Calculated properties

Ru-Rh-Ga compound RuRhGa2 (space group P4/mmm, No. 123) by r2SCAN (remark: metallic, and in good metals electrons carry most of the heat) → κ_e (Wiedemann–Franz, 300 K) 130 W/mK, bulk modulus divided by modulus of rigidity 2.10, compressional wave velocity 5.84 km s⁻¹, S-wave velocity V_S 3.15 km s⁻¹, mean sound velocity v_m 3.51 km s⁻¹, characteristic Debye temperature Θ 440 K, theoretical minimum κ_L 1.2 W/mK
CeUCl6 (cerium uranium chloride) (space group P-6, No. 174) by r2SCAN+U → ⟨q_Bader⟩(Ce) 2.13 e, ⟨q_Bader⟩(U) 2.16 e, ⟨q_Bader⟩(Cl) -0.71 e
La-Fe-Sn compound La2FeSn4 (space group Amm2, No. 38) by r2SCAN → total magnetic moment per atom 0.00 μB/atom
Sc-Nb-Co compound ScNbCo (space group C2/m, No. 12) by r2SCAN → average QTAIM atomic volume of Sc 11.8 Å3, average QTAIM atomic volume of Nb 19.3 Å3, average QTAIM atomic volume of Co 20.3 Å3
Mg2SnTa2O8 (magnesium tin tantalum oxide) (space group C2/c, No. 15) by r2SCAN → calculated band gap 3.24 eV
Ca4PuS5 (calcium plutonium sulfide) (space group I4/mmm, No. 139) by r2SCAN → formation energy per atom -2.38 eV/atom
Rb2BaLaF8 (space group I-4m2) by HSE06 → calculated lowest direct bandgap 0.26 eV
Y-Ni-Rh compound Y5NiRh4 (space group P4/mmm, No. 123) by r2SCAN (remark: metallic, and in good metals electrons carry most of the heat) → bulk modulus divided by modulus of rigidity 3.10, compressional wave velocity 4.53 km s⁻¹, S-wave velocity V_S 2.15 km s⁻¹, mean sound velocity v_m 2.42 km s⁻¹, characteristic Debye temperature Θ 266 K, theoretical minimum κ_L 0.67 W/mK
Zn-Al compound Zn5Al (space group C2/m, No. 12) by r2SCAN → width of the hyperbolic region 0.00 eV, interband ε_2 averaged over 800–2500 nm 49
La4CmN5 (space group I4) by r2SCAN → electron mass m* in the basal (ab) plane 0.18 m0, effective electron mass in the c direction 1.4 m0
BaCeO2I (space group Cmcm) by r2SCAN+U → electron DOS effective mass 1.5 m0, electron effective density of states (Nc) at room temperature 4.7e+19 cm^-3, ΔE to next CB (same spin) 0.04 eV, valence band DOS mass 35 m0, N_V (300 K) 5.1e+21 cm^-3, splitting between the top valence band and the next same-spin band 2.75 eV
RbLiNpS3 (rubidium lithium neptunium sulfide) (space group Cmcm, No. 63) by r2SCAN+rVV10 → average volume per atom 25.0 Å³/atom
Nd-Pt-In compound NdPtIn (space group P-62m, No. 189) by r2SCAN → imaginary dielectric function ε_2 (interband only) at 0.5 eV 58, imaginary dielectric function ε_2 (interband only) at 0.75 eV 28, imaginary dielectric function ε_2 (interband only) at 1 eV 21, imaginary dielectric function ε_2 (interband only) at 1.25 eV 21, imaginary dielectric function ε_2 (interband only) at 1.5 eV 19, imaginary dielectric function ε_2 (interband only) at 2 eV 20
Sr5Sb2O2 (space group Ima2, No. 46) by r2SCAN+rVV10 → Sb 5s PDOS per atom integrated over occupied states 1.8, Sb 5s-band center vs. VBM (occupied states) -7.92 eV, Sb 5p PDOS per atom integrated over occupied states 5.0, Sb 5p-band center vs. VBM (occupied states) -1.03 eV, O 2p PDOS per atom integrated over occupied states 5.4, O 2p-band center vs. VBM (occupied states) -2.66 eV
Cr2AsP (space group Pmmn, No. 59) by r2SCAN → formation energy per atom -0.49 eV/atom
Pt-Zn-In compound Pt2ZnIn2 (space group P-3m1, No. 164) by r2SCAN → orbital-resolved DOS at E_F for Pt 5d (eV⁻¹ per Pt atom) 0.20, orbital-resolved DOS at E_F for Zn 3d (eV⁻¹ per Zn atom) 0.010, orbital-resolved DOS at E_F for In 5s (eV⁻¹ per In atom) 0.059, orbital-resolved DOS at E_F for In 5p (eV⁻¹ per In atom) 0.29
Ga2Te2ICl (space group Cm) by r2SCAN+rVV10 → hull distance 52 meV atom⁻¹, atomisation energy per atom 2.94 eV/atom, ρ 4.52 g/cm³, ΔE_f with SOC -0.624 eV/atom
Y-Mg-Sn compound YMg2Sn3 (space group Cmmm, No. 65) by r2SCAN → modulus of rigidity (G) 18.8 GPa, Young's modulus E 50.8 GPa, ν 0.35, ρ 5.64 g/cm³, bulk modulus 57.0 GPa, universal anisotropy 0.90
FeN2Se2 (space group C2/m, No. 12) by r2SCAN+rVV10 → volume-normalised absorption cross-section of a small spherical particle in water over 400–700 nm 17 μm²/μm³, volume-normalised absorption cross-section of a small spherical particle in water over 700–1350 nm 5.8 μm²/μm³
C5H3NOS (space group P21/c) by r2SCAN+rVV10 shifted to the HSE06 gap → photon energy at which the direct absorption coefficient reaches 1 μm⁻¹ 3.62 eV, calculated onset–gap separation (E_onset − E_gap) 0.06 eV, photon energy at which the direct absorption coefficient reaches 10 μm⁻¹ 3.87 eV, absorption coefficient at 589 nm from direct transitions 0.00 per μm, ideal solar cell efficiency η (thickness L = 0.5 μm, direct absorption) 0.8 %
MnIn2Zr2Se6 (manganese indium zirconium selenide) (space group C2/m, No. 12) by r2SCAN+rVV10 → hull distance 49 meV atom⁻¹, atomisation energy per atom 4.45 eV/atom, ρ 5.41 g/cm³
Mn4OF6 (space group P4_2/nmc, No. 137) by r2SCAN+U → V_zz(Mn) -6.56 ×10²¹ V/m², Mn quadrupolar asymmetry parameter η_Q 0.14, Mn quadrupolar coupling magnitude 52.3 MHz, highest Mn NQR frequency 15.6 MHz, V_zz(O) -0.72 ×10²¹ V/m², O quadrupolar asymmetry parameter η_Q 0.00
Cu2FeCl6 (copper iron chloride) (space group Ima2, No. 46) by r2SCAN+U+rVV10 → average QTAIM atomic volume of Cu 12.9 Å3, average QTAIM atomic volume of Fe 11.0 Å3, average QTAIM atomic volume of Cl 29.7 Å3
Ti-Bi compound Ti5Bi2 (space group C2/m, No. 12) by r2SCAN → average QTAIM atomic volume of Ti 15.1 Å3, average QTAIM atomic volume of Bi 28.8 Å3